DFT results

Ba1 C4 Ce2 F1 Na1 O12 [P63/mmc]; DFT-HSE06; sizes of the largest moments within atomic spheres (Ce): 0.94 μB
Cl3 Cs1 Mn1 [R-3m]; DFT-HSE06; sizes of the largest moments within atomic spheres (Mn): 4.48 μB
I12 Ru1 Tb7 [R-3]; DFT-HSE06 (remark: 4f moments left out); sizes of the largest moments within atomic spheres (Ru): 0.10 μB
Co1 Mg6 Mn1 O8 [P4/mmm]; DFT-HSE06; sizes of the largest moments within atomic spheres (Mn): 4.15 μB; sizes of the largest moments within atomic spheres (Co): 2.57 μB